the second intermediate in the aqueous cleavage of the Si-Si bond of SiF3-SiH2PH2 (a cluster model of phosphorus-doped silicon) by HF2⁻, 3 further explicit waters, etchant at 1 mol/L, associative path; at this point: adduct
functional: ωB97M-V/SMD//B3LYP-D4
Wiberg bond index (WBI) for the Si-Si bond to the departing group: 0.78
intrinsic atomic orbital partial charge on the central silicon atom: 1.73 e
charge of the departing Si atom in the intrinsic atomic orbital basis: 0.20 e

the second transition state in the aqueous cleavage of the Si-Si bond of SiH3-SiH3 (a cluster model of silicon) by OH⁻, 1 further explicit water, etchant at 1 mol/L, associative path; at this point: Si-Si breaks
functional: ωB97M-V/SMD//B3LYP-D4
Wiberg bond index (WBI) for the Si-Si bond to the departing group: 0.54
intrinsic atomic orbital partial charge on the central silicon atom: 0.80 e
charge of the departing Si atom in the intrinsic atomic orbital basis: -0.03 e

the second transition state in the aqueous oxidation of the Si-Si bond of Si(OH)3-Si(SiH3)3 (a cluster model of silicon) by peracetic acid, 3 further explicit waters, etchant at 1 mol/L, multistep oxidation; at this point: H transfer
functional: ωB97M-V/SMD//B3LYP-D4
Wiberg bond index (WBI) for the Si-Si bond to the departing group: 0.81
intrinsic atomic orbital partial charge on the central silicon atom: 1.54 e
charge of the departing Si atom in the intrinsic atomic orbital basis: -0.26 e

the third transition state in the aqueous oxidation of the Si-Si bond of SiH2(NH2)-SiH3 (a cluster model of silicon-rich nitride) by HO2⁻, 3 further explicit waters, etchant at 1 mol/L, multistep oxidation; at this point: Si-O forms, Si-Si breaks and O-O breaks
functional: ωB97M-V/SMD//B3LYP-D4
Wiberg bond index (WBI) for the Si-Si bond to the departing group: 0.70
intrinsic atomic orbital partial charge on the central silicon atom: 0.99 e
charge of the departing Si atom in the intrinsic atomic orbital basis: 0.30 e

the intermediate in the aqueous oxidation of the Si-Si bond of SiH(NH2)2-SiH3 (a cluster model of silicon-rich nitride) by peracetic acid, 3 further explicit waters, etchant at 1 mol/L, multistep oxidation; at this point: adduct
functional: ωB97M-V/SMD//B3LYP-D4
Wiberg bond index (WBI) for the Si-Si bond to the departing group: 0.92
intrinsic atomic orbital partial charge on the central silicon atom: 1.10 e
charge of the departing Si atom in the intrinsic atomic orbital basis: 0.31 e
Wiberg bond index of the newly formed Si–O bond: 0.47

the first intermediate in the aqueous cleavage of the Si-Si bond of Si(OH)3-Si(OH)3 (a cluster model of silicon) by HF2⁻, 3 further explicit waters, etchant at 1 mol/L, associative path; at this point: adduct
functional: ωB97M-V/SMD//B3LYP-D4
Wiberg bond index (WBI) for the Si-Si bond to the departing group: 0.79
intrinsic atomic orbital partial charge on the central silicon atom: 1.44 e
charge of the departing Si atom in the intrinsic atomic orbital basis: 1.44 e
Wiberg bond index of the newly formed Si–F bond: 0.36

intermediate in the aqueous oxidation of the Si-Si bond of Si(OH)F-Si on an edge of a ten-atom cage cut from silicon and capped with H, as on a (100) face (a cluster model of silicon) by H2O2 with HCl, 3 further explicit waters, etchant at 1 mol/L, its parts already together, multistep oxidation; at this point: adduct
functional: ωB97M-V/SMD//B3LYP-D4
Wiberg bond index (WBI) for the Si-Si bond to the departing group: 0.89
intrinsic atomic orbital partial charge on the central silicon atom: 1.15 e
charge of the departing Si atom in the intrinsic atomic orbital basis: -0.02 e

first transition state of silicon wet etching by OH⁻, modelled as aqueous cleavage of the Si-Si bond of the cluster Si(SiH3)2(OH)-SiH3, 2 further explicit waters, etchant at 1 mol/L, associative path; at this point: Si-O forms and H transfer
functional: ωB97M-V/SMD//B3LYP-D4
Wiberg bond index (WBI) for the Si-Si bond to the departing group: 0.94
intrinsic atomic orbital partial charge on the central silicon atom: 0.58 e
charge of the departing Si atom in the intrinsic atomic orbital basis: 0.35 e
bond order (Wiberg) of the nascent Si–O bond: 0.12

transition state in the aqueous oxidation of the Si-Si bond of SiH2-SiH2 in the ring SiH2(SiH2)5 (a cluster model of amorphous silicon) by peracetic acid, 3 further explicit waters, etchant at 1 mol/L, one-step oxidation; at this point: 2 Si-O bonds form, Si-Si breaks, O-O breaks and 4 H transfers
functional: ωB97M-V/SMD//B3LYP-D4
Wiberg bond index (WBI) for the Si-Si bond to the departing group: 0.77
intrinsic atomic orbital partial charge on the central silicon atom: 0.55 e
charge of the departing Si atom in the intrinsic atomic orbital basis: 0.17 e
bond order (Wiberg) of the nascent Si–O bond: 0.43

first transition state of aqueous hydrolytic scission of the Si-Si bond in Si(SiH3)(OH)2-SiH3, a silicon cluster model, 6 further explicit waters, in pure water, associative path; at this point: Si-O forms and H transfer
functional: ωB97M-V/SMD//B3LYP-D4
Wiberg bond index (WBI) for the Si-Si bond to the departing group: 0.81
intrinsic atomic orbital partial charge on the central silicon atom: 1.15 e
charge of the departing Si atom in the intrinsic atomic orbital basis: 0.19 e
bond order (Wiberg) of the nascent Si–O bond: 0.36